crystal	symmetry	theory	second-order elastic constant C44 [GPa]	isotropic Poisson ratio (VRH)	polycrystalline longitudinal elastic wave velocity vl [km s⁻¹]	transverse sound velocity vt of the polycrystalline aggregate [km s⁻¹]	Debye temperature ΘD from the average sound velocity [K]
CoRu4Zr5	P4/mmm, tetragonal	SevenNet-l3i5 (machine-learned potential)	25.08	0.414	4.969	1.907	248.5